bare Pd(111), surface Pd atom (bonded to H and 9 Pd; level with the adsorbate-free surface's top heavy atom; one of 2 alike) beside reacted SiH(NMe2)3 (split into C6H18N3Si (on Pd) and H (on Pd)), coverage 0.95 per nm² by RPBE ΔSCF on r²SCAN+rVV10 geometries (remark: its lab check passed, but had no case like this; other products may be lower) => Pd 3d5/2 BE (vs. E$_F$, one-point calibration to experiment) 335.09 eV, ΔE$_B$(Pd 3d5/2) relative to the substrate line 0.01 eV